DFT results

HSE06 + SOC run on SrCuScTe2S (No. 63) finished: undoped conductivity over relaxation time (a, 600 K) = 0.00086 ×10¹⁸ per Ω m s, undoped conductivity over relaxation time (a, 900 K) = 0.031 ×10¹⁸ per Ω m s, undoped conductivity over relaxation time (b, 600 K) = 0.00042 ×10¹⁸ per Ω m s, undoped conductivity over relaxation time (b, 900 K) = 0.015 ×10¹⁸ per Ω m s, undoped conductivity over relaxation time (c, 600 K) = 0.00020 ×10¹⁸ per Ω m s, undoped conductivity over relaxation time (c, 900 K) = 0.0065 ×10¹⁸ per Ω m s